DFT results

* the reaction CH3CH(CH3)OH* → CH3C(CH3)OH* + H* on Rh(111) precovered with 1.9 acac per nm², 1.57 nm² cell, acac: acetylacetonate: rev-vdW-DF2 (remark: this method missed its lab check on clean surfaces' barriers; the barrier may be too high, as the path starts above the reactants' lowest state; the clean surface's cell may differ in width) transition-state energy relative to that on the clean surface, both referenced to the gas phase 0.08 eV
* the reaction Ru(CH3C(CH)CHC(CH2)CH3)* → Ru* + CH3C(CH)CHC(CH2)CH3* on Ru(10-15) precovered with 13.3 O per nm², 1.35 nm² cell: rev-vdW-DF2 (remark: this method missed its lab check on clean surfaces' barriers; the layer rearranges into a higher form than its reference, and a lower one may exist; the search may have missed a lower arrangement of the layer; the clean surface was searched harder than the layer; it binds differently on the clean surface) transition-state energy relative to that on the clean surface, both referenced to the gas phase 6.57 eV
* reaction Mo(CH2CHCH2)Cp(CO)2* + O* → Mo(CH2CHCH)Cp(CO)2* + OH* on Mo(110) precovered with 9.1 O per nm², 1.75 nm² cell: optB88-vdW//rev-vdW-DF2 (remark: the same calculation in rev-vdW-DF2 missed its lab check on clean surfaces' barriers; the layer rearranges into a higher form than its reference, and a lower one may exist; the clean surface's cell may differ in width; it binds differently on the clean surface) transition-state energy relative to that on the clean surface, both referenced to the gas phase 2.33 eV
* reaction Ir(MeCp)(cod)* + O* → Ir(cyclo[CCH2CH2CHCHCH2CH2CH])(MeCp)* + OH* on Ir(111) precovered with 5.0 O per nm², 1.61 nm² cell, cod: 1,5-cyclooctadiene: optB88-vdW//rev-vdW-DF2 (remark: the same calculation in rev-vdW-DF2 missed its lab check on clean surfaces' barriers; the clean surface's cell may differ in width) transition-state energy relative to that on the clean surface, both referenced to the gas phase 0.11 eV
* fragmentation of surface-bound SiH3CH3 into CH3 and SiH3 adsorbates on Si-terminated Mo3Si(110) after preadsorption of 5.9 × 10¹⁴ I atoms/cm², 1.35 nm² cell: r2SCAN+rVV10//rev-vdW-DF2 (remark: the same calculation in rev-vdW-DF2 missed its lab check on clean surfaces' barriers; the layer rearranges into a higher form than its reference, and a lower one may exist; it binds differently on the clean surface) transition-state energy relative to that on the clean surface, both referenced to the gas phase 1.97 eV
* the reaction H2* → 2 H* on Si-terminated C54-TiSi2(111) precovered with 17.6 H per nm², 1.36 nm² cell: r2SCAN+rVV10//rev-vdW-DF2 (remark: the same calculation in rev-vdW-DF2 missed its lab check on clean surfaces' barriers; the layer has a lower arrangement that the search missed; the barrier may be too high, as the path starts above the reactants' lowest state; the surface itself rearranges; the layer rearranges into a higher form than its reference, and a lower one may exist; the search may have missed a lower arrangement of the layer; may include a further rebuilding of the surface; DFT didn't follow the whole path; it binds differently on the clean surface) transition-state energy relative to that on the clean surface, both referenced to the gas phase 0.42 eV
* reaction HCl* → Cl* + H* on Ni-terminated δ-Ni2Si(100) (axes b < a < c) precovered with 2.9 PF3 per nm², 1.05 nm² cell: optB88-vdW//rev-vdW-DF2 (remark: the same calculation in rev-vdW-DF2 missed its lab check on clean surfaces' barriers; the clean surface's value is doubtful) transition-state energy relative to that on the clean surface, both referenced to the gas phase -0.01 eV
* the reaction SiH2I2* → SiHI2* + H* on Si-terminated TaSi2(10-12) precovered with 15.7 F per nm², 1.53 nm² cell: RPBE//rev-vdW-DF2 (remark: the layer has a lower arrangement that the search missed; the surface itself rearranges; the layer rearranges into a lower form than its reference; the search may have missed a lower arrangement of the layer; may include a further rebuilding of the surface; it binds differently on the clean surface; the clean surface's value is doubtful) transition-state energy relative to that on the clean surface, both referenced to the gas phase 1.91 eV
* reaction Co(EtCp)2* → Co(EtCp)* + (EtCp)* on Si-terminated CoSi2(111) precovered with 2.7 N(CH3)2 per nm², 1.49 nm² cell: RPBE//rev-vdW-DF2 (remark: the clean surface's value is doubtful) transition-state energy relative to that on the clean surface, both referenced to the gas phase 1.87 eV
* reaction Ni(CH2CHCH2)(Cp)* → Ni(CH2CHCH)(Cp)* + H* on Si-terminated NiSi2(111) precovered with 5.2 H per nm², 1.15 nm² cell: rev-vdW-DF2 (remark: this method missed its lab check on clean surfaces' barriers; it binds differently on the clean surface) transition-state energy relative to that on the clean surface, both referenced to the gas phase 0.10 eV